DFT results

At the r²SCAN+rVV10 level, C18H14ClNO2 (P21, no. 4) shows a field gradient Vzz (N) of -8.01 ×10²¹ V/m², a field gradient's asymmetry (N) of 0.20, a quadrupole coupling size (N) of 3.96 MHz, a highest NQR line (N) of 3.17 MHz, a field gradient Vzz (Cl) of 34.0 ×10²¹ V/m² and a field gradient's asymmetry (Cl) of 0.12. At the r²SCAN level, CoPd2Te4 (C2/m, no. 12) shows a states at the Fermi level per eV per atom of its element (Co 3d) of 0.83, a states at the Fermi level per eV per atom of its element (Pd 4d) of 0.41, a states at the Fermi level per eV per atom of its element (Te 5s) of 0.039 and a states at the Fermi level per eV per atom of its element (Te 5p) of 0.52.